{"compound": "Li1 Se2 Tb1(0001) slab", "space_group": "#166", "system": "terminated by a half layer of Li over Se", "method": "r²SCAN", "specific surface energy [J/m^2]": 0.31}
{"compound": "CoBO3", "space_group": "R-3c", "method": "r²SCAN", "ΔH_f [eV/atom]": -1.89}
{"compound": "Ni3 Pt1 Si4", "space_group": "#11", "system": "neutral V_Ni, Wyckoff position 2e at (0.51, 0.25, 0.9), Ni-rich limit", "method": "r²SCAN", "defect formation energy (no ionic relaxation) [eV]": 1.90, "Δμ_tot [Bohr magnetons]": 0.0}
{"compound": "Co1 Cs2 O3(021) slab", "space_group": "#64", "system": "terminated by Cs over O (out of CoO), Cs, O, Co (out of CoO), O and 2 O", "method": "r²SCAN+U", "Δz of surface Cs (positive away from the slab center) [Å]": -0.08}
{"compound": "ordered Hf₀.₅Ti₀.₅O₂", "space_group": "#2", "system": "Hᵢ, growth conditions giving the lowest defect formation energy", "method": "r²SCAN with HSE06 band edges", "remark": "further charges may be stable", "formation energy (E_F = E_g/2) [eV]": 0.22}
{"compound": "MgNi2O4", "space_group": "I41/a", "system": "(110) surface, ending in half a plane of Mg over O, from the bulk band edges", "method": "r²SCAN", "CBM depth below vacuum [eV]": 4.85}
{"compound": "Ba2 Ga1 Nb1 O6", "space_group": "#225", "system": "V_Nb", "method": "r²SCAN with HSE06 band edges", "E(0/2−) - E_VBM [eV]": 1.86, "E_CBM - E(0/2−) [eV]": 2.95, "E(2−/5−) - E_VBM [eV]": 1.86, "E_CBM - E(2−/5−) [eV]": 2.95}
{"compound": "NaCl-type LaSb(110) slab", "system": "terminated by a half layer of LaSb over LaSb", "method": "r²SCAN+rVV10", "work function φ [eV]": 3.84}
{"compound": "SiO2", "space_group": "Cc", "system": "B on Si's site, site 4a at 0 0.13 0, in the growth that favours it most", "method": "r²SCAN with HSE06 band edges", "remark": "further charges may be stable", "E_form at the VBM (q = 0) [eV]": 1.53, "E_form at the VBM (q = -1) [eV]": 4.68}
{"compound": "diamond cubic Si", "space_group": "#227", "system": "Fᵢ-Sb_Si associate", "method": "HSE06", "association energy for Fermi energy at the valence band edge (positive if bound) [eV]": -0.46, "association energy for Fermi energy at mid-gap (positive if bound) [eV]": 0.28, "association energy for Fermi energy at the conduction band edge (positive if bound) [eV]": 0.75, "association energy for neutral defects (positive if bound) [eV]": 1.43}
{"compound": "Ag1 Cu1 Ge1 Hg1 S4", "space_group": "#82", "system": "Al_Ge", "method": "DD-RSH-CAM", "E(0/−) - E_VBM [eV]": 0.73, "E_CBM - E(0/−) [eV]": 0.61}
{"compound": "corundum (Al₂O₃)", "system": "Zr_Al-N_O associate", "method": "r²SCAN", "association energy for N_O⁺ + Zr_Al⁺ → (N_O–Zr_Al)²⁺ (positive if bound) [eV]": -0.28, "association energy for N_O⁰ + Zr_Al⁺ → (N_O–Zr_Al)⁺ (positive if bound) [eV]": 0.14, "association energy for N_O⁻ + Zr_Al⁺ → (N_O–Zr_Al)⁰ (positive if bound) [eV]": 0.98, "association energy for N_O⁻ + Zr_Al⁰ → (N_O–Zr_Al)⁻ (positive if bound) [eV]": 0.18, "association energy for N_O⁻ + Zr_Al⁻ → (N_O–Zr_Al)²⁻ (positive if bound) [eV]": -0.56}